Computed values

Calculations on a neutral O vacancy in OsTlO3 in R-3 (40-atom cell) with r²SCAN (remark: doubtful: the cells may be in different spin or electronic states, so their differences needn't come from the stated change) yield a calculated electronic gap between occupied and empty levels of 0.000 eV.
With DD-r²SCANH, we obtain for Hf substituting for Zn in ZnTe in F-43m (25% Hf) a calculated electronic gap between occupied and empty levels of 0.000 eV.